First-principles data

## Ag-substituted W(100) (one host atom replaced in the top layer)
BEEF-vdW on rescaled rev-vdW-DF2 geometries results
remark: the same calculation in rev-vdW-DF2 missed its lab check on pure metals
substitution energy (Ag taken from solid Ag, W returned to solid W): -0.48 eV
segregation energy (from the like site 4.6 Å deep, negative if this site is favored): -3.25 eV

## Si in place of one Rh atom in the top plane of the Rh(110) surface
BEEF-vdW on rescaled rev-vdW-DF2 geometries results
remark: the same calculation in rev-vdW-DF2 missed its lab check on pure metals
substitution energy (Si taken from solid Si, Rh returned to solid Rh): -2.07 eV
segregation energy (from the like site 5.2 Å deep, negative if this site is favored): -0.72 eV

## C-doped stepped Mo(321) (one substitutional dopant in the top plane), C relaxes off the site
rev-vdW-DF2 results
remark: this method missed its lab check on pure metals
substitution energy (C taken from gaseous CH4 minus 2 H2, Mo returned to solid Mo): 0.84 eV
segregation energy (from the like site 4.0 Å deep, negative if this site is favored): -2.81 eV

## substitutional O at the Si site 5.0 Å below the Ni/Si-terminated NiSi(010) surface, axes b < a < c, O relaxes off the site
rev-vdW-DF2 results
remark: this method missed its lab check on pure metals
substitution energy (O taken from gaseous H2O minus H2, Si returned to solid Si): 3.07 eV